With GGA-PBE, we obtain for Sn substituting for Bi in LiBiF6 (space group R-3) (1 in 4) a unit-cell edge length a of 5.412 Å, a c lattice constant of 14.16 Å, an average of the 6 shortest interatomic distances from the doping site of 2.003 Å and a change in cell volume per atom of 0.897 %.
With r2SCAN+rVV10, we obtain for W2Si3Ge (space group Amm2) (remark: doubtful: it includes the strain energy of another functional's geometry) an E_form of -0.20 eV atom⁻¹.
Calculations on the (001) surface of NiFe (space group C2/m) (17.0 Å film) with vdW-DF-C09 yield an electron work function of 3.92 eV.
With r²SCAN, we obtain for a (10-10) slab of WAl5 (space group P6_322) (8.4 Å film) (remark: doubtful: it includes the strain energy of another functional's geometry) a surface energy of 2.23 J m-2.
Calculations on a (110) slab of half-Heusler MgCuSn (10.9 Å film) with PET-MAD-S 1.6 (machine-learned potential) yield a surface energy of 1.07 J m-2.
With r²SCAN, we obtain for matlockite-type SrFBr (space group P4/nmm) a mean atomic volume of 22.0 Å^3/atom.
With PET-MAD-S 1.6 (machine-learned potential), we obtain for Ta2Nb3N5 (space group Amm2) a bulk modulus of 268 GPa.
Calculations on AlGa3P4 (space group P-43m) with GGA-PBEsol yield a bulk modulus of 85 GPa.